Simulation summary

When CuMn2As2O8 (P-1, #2) (using the CuZn2As2O8 cell parameters) is calculated with GGA-PBEsol, the softest optical mode frequency at q = 0 (negative if unstable) is 87.62 1/cm.